{"formula": "intermetallic MnGaSn", "case": "(001) thin film, approximately 12 Å thick", "xc": "PBEsol+DMFT", "largest paramagnetic-state d-shell local moment at long times [Bohr magnetons]": 2.587, "largest instantaneous d-electron local moment [Bohr magnetons]": 3.013}
{"formula": "Sr2NiTaO6", "sg": "I4/m", "xc": "PBEsol+DMFT", "largest paramagnetic-state d-shell local moment at long times [Bohr magnetons]": 0.907, "largest instantaneous d-electron local moment [Bohr magnetons]": 1.365}
{"formula": "Ba3Ru2O8 (barium ruthenium oxide)", "sg": "R-3m, No. 166", "xc": "PBEsol+DMFT", "largest paramagnetic-state d-shell local moment at long times [Bohr magnetons]": 0.706, "largest instantaneous d-electron local moment [Bohr magnetons]": 1.560}
{"formula": "ZrTi2Mo", "sg": "P4/mmm", "xc": "PBEsol+DMFT", "largest paramagnetic-state d-shell local moment at long times [Bohr magnetons]": 0.159, "largest instantaneous d-electron local moment [Bohr magnetons]": 1.757}
{"formula": "Sr2RuTlO6 (strontium ruthenium thallium oxide)", "sg": "C2/m, No. 12", "xc": "PBEsol+DMFT", "remark": "not the ground state", "largest paramagnetic-state d-shell local moment at long times [Bohr magnetons]": 2.409, "largest instantaneous d-electron local moment [Bohr magnetons]": 2.721}
{"formula": "NdFe2Si2 (neodymium iron silicide)", "sg": "I4/mmm, No. 139", "case": "(101) surface, 7.3 Å thick", "xc": "PBEsol+DMFT", "largest paramagnetic-state d-shell local moment at long times [Bohr magnetons]": 1.150, "largest instantaneous d-electron local moment [Bohr magnetons]": 1.949, "quasiparticle mass enhancement 1/Z": 2.368}
{"formula": "Hf2Nb2CN3", "sg": "P4/mmm, No. 123", "xc": "PBEsol+DMFT", "largest paramagnetic-state d-shell local moment at long times [Bohr magnetons]": 0.133, "largest instantaneous d-electron local moment [Bohr magnetons]": 1.628}
{"formula": "Ti2Cr2CN3", "sg": "R-3m, No. 166", "case": "(11-20) surface, 7.4 Å thick", "xc": "PBEsol+DMFT", "largest paramagnetic-state d-shell local moment at long times [Bohr magnetons]": 1.027, "largest instantaneous d-electron local moment [Bohr magnetons]": 2.135, "quasiparticle mass enhancement 1/Z": 1.661}
{"formula": "LaV6Sn6", "sg": "P6/mmm", "case": "Ge substituting for Sn (site 1 of 3), 1 in 18", "xc": "PBEsol+DMFT", "largest paramagnetic-state d-shell local moment at long times [Bohr magnetons]": 0.361, "largest instantaneous d-electron local moment [Bohr magnetons]": 1.982}
{"formula": "TaWMo2S8", "sg": "Pm", "case": "neutral Mo-on-S antisite (site 5 of 8), 24-atom cell", "xc": "PBEsol+DMFT", "largest paramagnetic-state d-shell local moment at long times [Bohr magnetons]": 0.923, "largest instantaneous d-electron local moment [Bohr magnetons]": 1.868}
{"formula": "La2MnPt4Si3 (lanthanum manganese platinum silicide)", "sg": "P-4m2, No. 115", "case": "neutral interstitial La, cell size N_atoms = 30", "xc": "PBEsol+DMFT", "remark": "not the ground state", "largest paramagnetic-state d-shell local moment at long times [Bohr magnetons]": 3.669, "largest instantaneous d-electron local moment [Bohr magnetons]": 3.807}
{"formula": "intermetallic Co5NiCu4", "sg": "P3m1, No. 156", "case": "Ir-for-Co substitution (site 1 of 5), Ir doping level: 20%", "xc": "PBEsol+DMFT", "largest paramagnetic-state d-shell local moment at long times [Bohr magnetons]": 1.153, "largest instantaneous d-electron local moment [Bohr magnetons]": 1.721}
{"formula": "Ni6InSb", "sg": "P4/mmm", "xc": "PBEsol+DMFT", "largest paramagnetic-state d-shell local moment at long times [Bohr magnetons]": 0.141, "largest instantaneous d-electron local moment [Bohr magnetons]": 0.999}
{"formula": "intermetallic FeAl", "sg": "Pm-3m, No. 221", "case": "Zn-for-Fe substitution, 1 out of 16", "xc": "PBEsol+DMFT", "largest paramagnetic-state d-shell local moment at long times [Bohr magnetons]": 0.896, "largest instantaneous d-electron local moment [Bohr magnetons]": 1.816}
{"formula": "intermetallic FeIr2Pd", "sg": "R-3m, No. 166", "xc": "PBEsol+DMFT", "largest paramagnetic-state d-shell local moment at long times [Bohr magnetons]": 1.538, "largest instantaneous d-electron local moment [Bohr magnetons]": 2.261, "quasiparticle mass enhancement 1/Z": 2.182}
{"formula": "Ni2Si (nickel silicide)", "sg": "P-62m, No. 189", "xc": "PBEsol+DMFT", "largest paramagnetic-state d-shell local moment at long times [Bohr magnetons]": 0.043, "largest instantaneous d-electron local moment [Bohr magnetons]": 0.976}
{"formula": "Ba2RuAlO6 (barium ruthenium aluminum oxide)", "sg": "R-3m, No. 166", "xc": "PBEsol+DMFT", "remark": "not the ground state", "largest paramagnetic-state d-shell local moment at long times [Bohr magnetons]": 2.326, "largest instantaneous d-electron local moment [Bohr magnetons]": 2.650}
{"formula": "Nb2GaC MAX phase", "sg": "P6_3/mmc, No. 194", "case": "Br-for-C substitution, 1 out of 8", "xc": "PBEsol+DMFT", "largest paramagnetic-state d-shell local moment at long times [Bohr magnetons]": 0.112, "largest instantaneous d-electron local moment [Bohr magnetons]": 1.714}
{"formula": "intermetallic FePt5", "sg": "P4/mmm, No. 123", "case": "(110) surface, 5.8 Å thick", "xc": "PBEsol+DMFT", "largest paramagnetic-state d-shell local moment at long times [Bohr magnetons]": 2.882, "largest instantaneous d-electron local moment [Bohr magnetons]": 3.016}
{"formula": "A-site-ordered spinel CuGaCr4S8", "case": "neutral vacant Cr site, cell size N_atoms = 28", "xc": "PBEsol+DMFT", "remark": "not the ground state", "largest paramagnetic-state d-shell local moment at long times [Bohr magnetons]": 3.095, "largest instantaneous d-electron local moment [Bohr magnetons]": 3.314}
{"formula": "intermetallic Mn4Pt4Ni5", "sg": "I4/m, No. 87", "xc": "PBEsol+DMFT", "remark": "not the ground state", "largest paramagnetic-state d-shell local moment at long times [Bohr magnetons]": 3.728, "largest instantaneous d-electron local moment [Bohr magnetons]": 3.861}
{"formula": "HfMnAu4", "sg": "P4/mmm", "xc": "PBEsol+DMFT", "largest paramagnetic-state d-shell local moment at long times [Bohr magnetons]": 3.905, "largest instantaneous d-electron local moment [Bohr magnetons]": 3.991}
{"formula": "GaVO4 (gallium vanadium oxide)", "sg": "Pnc2, No. 30", "xc": "PBEsol+DMFT", "largest paramagnetic-state d-shell local moment at long times [Bohr magnetons]": 0.052, "largest instantaneous d-electron local moment [Bohr magnetons]": 1.456}
{"formula": "intermetallic MnGa4", "sg": "R-3m, No. 166", "xc": "PBEsol+DMFT", "largest paramagnetic-state d-shell local moment at long times [Bohr magnetons]": 0.656, "largest instantaneous d-electron local moment [Bohr magnetons]": 1.986}
{"formula": "SrNbO3", "sg": "I4/mcm", "xc": "PBEsol+DMFT", "largest paramagnetic-state d-shell local moment at long times [Bohr magnetons]": 0.159, "largest instantaneous d-electron local moment [Bohr magnetons]": 1.494}
{"formula": "TiNb4TaC6", "sg": "P1", "xc": "PBEsol+DMFT", "largest paramagnetic-state d-shell local moment at long times [Bohr magnetons]": 0.089, "largest instantaneous d-electron local moment [Bohr magnetons]": 1.656}
{"formula": "MnFeAu8Zn6", "sg": "I4/mmm", "xc": "PBEsol+DMFT", "largest paramagnetic-state d-shell local moment at long times [Bohr magnetons]": 3.870, "largest instantaneous d-electron local moment [Bohr magnetons]": 3.958}
{"formula": "intermetallic Fe6CrMo2Mn3", "sg": "Immm, No. 71", "xc": "PBEsol+DMFT", "largest paramagnetic-state d-shell local moment at long times [Bohr magnetons]": 2.979, "largest instantaneous d-electron local moment [Bohr magnetons]": 3.283}
{"formula": "intermetallic V2FeNi3Zn6", "sg": "I4mm, No. 107", "xc": "PBEsol+DMFT", "largest paramagnetic-state d-shell local moment at long times [Bohr magnetons]": 2.075, "largest instantaneous d-electron local moment [Bohr magnetons]": 2.374}
{"formula": "La2CrGa6", "sg": "Fm-3m", "case": "neutral La vacancy, 36-atom cell", "xc": "PBEsol+DMFT", "remark": "not the ground state", "largest paramagnetic-state d-shell local moment at long times [Bohr magnetons]": 1.984, "largest instantaneous d-electron local moment [Bohr magnetons]": 2.755}
{"formula": "L21 MnRh2Si", "xc": "PBEsol+DMFT", "largest paramagnetic-state d-shell local moment at long times [Bohr magnetons]": 3.825, "largest instantaneous d-electron local moment [Bohr magnetons]": 3.939}
{"formula": "H4MnPO5F", "sg": "P-1, No. 2", "case": "neutral vacant O site (site 5 of 5), cell size N_atoms = 24", "xc": "PBEsol+DMFT", "largest paramagnetic-state d-shell local moment at long times [Bohr magnetons]": 4.872, "largest instantaneous d-electron local moment [Bohr magnetons]": 4.885}